First-principles data

According to SevenNet-l3i5 (machine-learned potential), InAl2P2As (space group P3m1) has a V/N of 23 Å³/atom.